Q: What does GGA-PBEsol give for NiCu3Al4 (P4/mmm)?
A: The DOS near E_F (about ±0.2 eV) is 0.230 states/eV per atom.

Task: estimate the r²SCAN result for rhombohedral ordered CdSe₀.₆Te₀.₄ (#160).
Answer: cell volume per atom 31.3 A^3/atom

Task: estimate the r2SCANh result for Cd2ZnS3 (P63mc).
Answer: theoretical energy gap 2.37 eV

Task: estimate the SevenNet-l3i5 (machine-learned potential) result for orthorhombic ordered Si₀.₅Sn₀.₅ (#69).
Answer: cell volume per atom 28.9 A^3/atom

Q: What does HSE06+D3(BJ) give for monoclinic ordered Zr₀.₅Ti₀.₅Te₂ (#10)?
A: The lowest q = 0 optical phonon frequency ν_opt (minus sign if imaginary) is 67.58 cm^-1.

Q: What does GGA-PBEsol give for orthorhombic Cl₂CuNNa₄ (#71)?
A: The lowest q = 0 optical phonon frequency ν_opt (minus sign if imaginary) is 67.31 cm^-1.

Task: estimate the mBEEF result for orthorhombic ordered Al₀.₆₂₅In₀.₃₇₅ (#38) (remark: doubtful: the cell and its end members may not have kept one structure).
Answer: ΔE_mix vs. P63/mmc Al and P63/mmc In 136.9 meV per atom

Task: estimate the GGA-PBEsol result for monoclinic ScVO₄ (scandium orthovanadate) (#12).
Answer: lowest q = 0 optical phonon frequency ν_opt (minus sign if imaginary) -211.1 cm^-1, ε_∞ (isotropic average) 5.564 and zero-frequency electronic refractive index (directional average) 2.359